Calculated properties

Crystal & measured & Method & Remark & Valence offset (film less substrate) [eV] & Conduction offset (film less substrate) [eV] \\
\hline
orthorhombic SrZrO$_{3}$ (010)/BaMg$_{2}$Sb$_{2}$ (0001) heterostructure & - & r²SCAN+rVV10 with HSE06 band edges & - & -3.70 & 0.441 \\
Na$_{2}$S$_{5}$ (001)/Ba$_{2}$ZnBi$_{2}$ (010) heterostructure & - & r²SCAN+rVV10 with HSE06 band edges & - & -1.94 & 0.805 \\
PbO (100)/TiO$_{2}$ (101) [P4$_{2}$/mnm] heterostructure & - & r²SCAN+rVV10 with HSE06 band edges & - & 2.11 & 1.64 \\
HfS$_{2}$ (0001)/Bi$_{2}$Te$_{2}$Se (0001) heterostructure & - & r²SCAN+rVV10 with HSE06 band edges & - & -1.44 & 0.113 \\
F-43m AgI(100) on P63/mmc BaAgP(10-10) & - & r²SCAN+rVV10 with HSE06 band edges & - & -1.71 & -0.167 \\
Si (110)/ZnSe (100) heterostructure, coincidence cell 2 & the interface of Si with ZnSe: valence band offset 1.25 eV (Si's edge is the higher, amorphous Si on cleaved ZnSe, photoemission), conduction band offset 0.22 eV (in size, amorphous Si on cleaved ZnSe, photoemission) & r²SCAN+rVV10 with HSE06 band edges & - & 0.852 & -0.373 \\
HfSe$_{3}$ (001)/CaSc$_{2}$O$_{4}$ (001) heterostructure & - & r²SCAN+rVV10 with HSE06 band edges & - & 0.922 & -3.45 \\
AlP (110)/Au$_{2}$O$_{3}$ (110) heterostructure, coincidence cell 2 & - & r²SCAN+rVV10 with HSE06 band edges & - & 0.0944 & -0.141 \\
Ba$_{3}$Nb$_{2}$O$_{8}$ (01$\bar{1}$2)/Bi$_{2}$Al$_{4}$O$_{9}$ (100) heterostructure & - & r²SCAN+rVV10 with HSE06 band edges & - & -0.926 & 1.40 \\
La$_{2}$O$_{2}$Se (0001)/cubic HfO$_{2}$ (111) heterostructure & - & r²SCAN+rVV10 with HSE06 band edges & - & 1.55 & -0.619 \\
I41/a CaMoO4(001) on R-3m Sb2Te3(0001) & - & r²SCAN+rVV10 with HSE06 band edges & - & -3.43 & 1.17 \\
InN (10$\bar{1}$0)/AlP (100) heterostructure & - & r²SCAN+rVV10 with HSE06 band edges & - & -0.437 & -2.02 \\
Fm-3m SrCl2(111) on Cmc21 Si2N2O(100), fit 3 & - & r²SCAN+rVV10 with HSE06 band edges & - & -0.0866 & -0.0901 \\
LaOF (001)/ZnCr$_{2}$O$_{4}$ (100) heterostructure & - & r²SCAN+rVV10 with HSE06 band edges & - & -0.612 & 1.53 \\
Pnma PrScO3(101) on Fd-3m Ge(100), fit 3 & - & r²SCAN+rVV10 with HSE06 band edges & 4f levels left out & -3.10 & 2.29 \\
rhombohedral BaTiO$_{3}$ (11$\bar{2}$0)/Y$_{2}$Ti$_{2}$O$_{7}$ (110) heterostructure & - & r²SCAN+rVV10 with HSE06 band edges & - & 0.295 & -0.540 \\
K$_{2}$PdCl$_{4}$ (001)/BaTiF$_{6}$ (10$\bar{1}$0) heterostructure & - & r²SCAN+rVV10 with HSE06 band edges & - & 3.89 & 0.298 \\
Ca$_{3}$VN$_{3}$ (001)/Si (110) heterostructure, coincidence cell 2 & - & r²SCAN+rVV10 with HSE06 band edges & - & -0.768 & 0.0240 \\
SiO$_{2}$ (001) [P4$_{1}$2$_{1}$2]/PrNbO$_{4}$ (110) heterostructure & - & r²SCAN+rVV10 with HSE06 band edges & 4f levels left out & -0.581 & 1.74 \\
AuI (001)/BaZnO$_{2}$ (01$\bar{1}$2) heterostructure & - & r²SCAN+rVV10 with HSE06 band edges & - & 1.13 & -0.752 \\
Fm-3m Na2Te(110) on Fd-3m Y2Ti2O7(110) & - & r²SCAN+rVV10 with HSE06 band edges & - & 2.54 & 0.755 \\
Ibam SiS2(010) on C2/m As2Te3(001) & - & r²SCAN+rVV10 with HSE06 band edges & - & -2.04 & 1.17 \\
RbLuO$_{2}$ (10$\bar{1}$4)/Ta$_{3}$N$_{5}$ (001) heterostructure & - & r²SCAN+rVV10 with HSE06 band edges & - & -1.98 & 0.954 \\
Pa-3 RuTe2(111) on P63/mmc BaAgP(0001), fit 2 & - & r²SCAN+rVV10 with HSE06 band edges & - & -1.13 & -1.17 \\